First-principles data

[transition-state theory on rev-vdW-DF2//r²SCAN+rVV10] bare Ru(0001), tetrakis(dimethylamido)hafnium adsorbed on a full inhibitor layer of p-toluidine (bound by toluidine → C7H8N* + ½ H2; 1.9 per nm²), less one molecule per cell,, 1.57 nm² cell, gas at 10 Pa (remark: not checked against measurements; with estimated vibrations): log10 of the equilibrium fractional coverage by the intact molecule, ignoring reactions (250 °C) = -1.4
[transition-state theory on ωB97M-V//r²SCAN+rVV10] amorphous MoO₃ surface bearing 4.1 OH groups per square nanometer, a model of the native oxide on Mo metal, H2 adsorbed on a full inhibitor layer of acetic acid (bound by AcOH + OH* → C2H3O2* + H2O; 4.1 per nm²), 1.46 nm² supercell, gas pressure 10 Pa (remark: r2SCAN+rVV10 missed its lab check on layers' densities and losses; one patch of a glass that a learned potential made; the reference surface relaxed to a lower form): log10 of the equilibrium fractional coverage by the intact molecule, ignoring reactions (250 °C) = -7.7
[transition-state theory on r²SCAN+rVV10] W(110) + (2×1)-O(3-fold hollow) at θ = 1/2, Mo(CO)6 adsorbed, 1.13 nm² supercell, gas pressure 10 Pa (remark: not checked against measurements; a bond of the adsorbed molecule is much longer than in the gas): log10 of the equilibrium fractional coverage by the intact molecule, ignoring reactions (250 °C) = -4.5
[transition-state theory on r²SCAN+rVV10] TiN (100), bare, (cyclopentadienyl)tris(dimethylamido)zirconium adsorbed, 1.16 nm² supercell, gas pressure 10 Pa (remark: not checked against measurements; crowded by its periodic images): log10 of the equilibrium fractional coverage by the intact molecule, ignoring reactions (250 °C) = 0.0
[transition-state theory on optB88-vdW//r²SCAN+rVV10] bare cubic TaN(100), distorted, HfCl4 adsorbed on a full inhibitor layer of butylphosphonic acid (bound by BuPO3H2 → PC4H10O3* + ½ H2; 5.2 per nm²), 1.54 nm² cell, gas at 10 Pa (remark: not checked against measurements; includes a change in the slab's buckling; the ideal slab's distortion is peculiar to this cell; with estimated vibrations): log10 of the equilibrium fractional coverage by the intact molecule, ignoring reactions (250 °C) = -7.5
[transition-state theory on r²SCAN+rVV10] Mo(110) (clean surface), AlCl3 adsorbed, 1.12 nm² supercell, gas pressure 10 Pa: log10 of the equilibrium fractional coverage by the intact molecule, ignoring reactions (250 °C) = 0.0
[transition-state theory on HSE06-D3(BJ)//r²SCAN+rVV10] a-HfO₂ (6.7 OH/nm²), tris(cyclopentadienyl)lanthanum adsorbed on a full inhibitor layer of aniline (bound by aniline + OH* → C6H6N* + H2O; 4.2 per nm²), less one molecule per cell,, 1.19 nm² supercell, gas pressure 10 Pa (remark: not checked against measurements; one patch of a glass that a learned potential made; with estimated vibrations): log10 of the equilibrium fractional coverage by the intact molecule, ignoring reactions (250 °C) = -5.1
[transition-state theory on rev-vdW-DF2//r²SCAN+rVV10] bare Rh(111), tetrakis(dimethylamido)hafnium adsorbed on a full inhibitor layer of aniline (bound by aniline → C6H6N* + ½ H2; 3.0 per nm²), 0.99 nm² cell, gas at 10 Pa (remark: not checked against measurements; its electronic state is in doubt; r2SCAN+rVV10's magnetism here may be an artefact; with estimated vibrations): log10 of the equilibrium fractional coverage by the intact molecule, ignoring reactions (250 °C) = -6.9
[transition-state theory on r²SCAN+rVV10] hydroxylated α-cristobalite SiO₂(101) (4.9 single silanols/nm²), bis(cyclopentadienyl)ruthenium adsorbed, 1.63 nm² supercell, gas pressure 10 Pa (remark: not checked against measurements): log10 of the equilibrium fractional coverage by the intact molecule, ignoring reactions (250 °C) = -5.5
[transition-state theory on optB88-vdW//r²SCAN+rVV10] wurtzite CoO(0001) with 5.7 bridging OH per nm² (a model of cobalt's native oxide), carrying the product of O-H* + Mo(NtBu)2(NMe2)2 → O-Mo(NtBu)2(NMe2)* + HNMe2, H2 adsorbed, 1.40 nm² supercell, gas pressure 10 Pa (remark: not checked against measurements; the reference surface relaxed to a lower form; this method nearly closes the oxide's gap): log10 of the equilibrium fractional coverage by the intact molecule, ignoring reactions (250 °C) = -7.1
[transition-state theory on optB88-vdW//r²SCAN+rVV10] bare Cu(111), tricarbonyl(1,3-cyclohexadiene)ruthenium adsorbed on a full inhibitor layer of acetylacetone (enol) (bound by Hacac → C5H7O2* + ½ H2; 2.7 per nm²), 1.48 nm² cell, gas at 10 Pa (remark: not checked against measurements; the inhibitors move aside, over an unknown barrier; with estimated vibrations): log10 of the equilibrium fractional coverage by the intact molecule, ignoring reactions (250 °C) = -10.3
[transition-state theory on HSE06-D3(BJ)//r²SCAN+rVV10] amorphous Al2O3 with 7.2 OH per nm², bis(acetylacetonato)dioxomolybdenum adsorbed on a full inhibitor layer of bis(dimethylamino)dimethylsilane (bound by SiMe2(NMe2)2 + H* → SiC4H12N* + C2H7N; 1.8 per nm²), less one molecule per cell,, 1.11 nm² cell, gas at 10 Pa (remark: not checked against measurements; crowded by its periodic images; one patch of a glass that a learned potential made; the slab has a lower form; with estimated vibrations): log10 of the equilibrium fractional coverage by the intact molecule, ignoring reactions (250 °C) = 0.0